Computed values

DFT-PBEsol gives the band of the bend of CH bonded to two C and Ru (the 6th highest in wavenumber of 8 such; one mode per cell) at the reacting site after the step Ru(chd)(CO)3 → Ru(chd)(CO)2* + CO (chd = 1,3-cyclohexadiene) on α-cristobalite SiO2(101) surface with 4.9 single silanol groups per nm² (A_cell = 1.6 nm²) (remark: such values missed their lab check in r2SCAN+rVV10; the product may have lower forms) a harmonic frequency ω of 938 1/cm.
DFT-PBEsol predicts that the band of the bend of GeH bonded to Ge and two Si (2 modes per cell) at the reacting site after the step PH3(g) → PH2* + H* (at two bonded surface atoms (bare Ge and bare Ge)) on otherwise hydrogen-terminated Si(110) surface (A_cell = 1.3 nm²) (remark: the product may have lower forms) has an intensity-weighted mean harmonic frequency of 547 1/cm.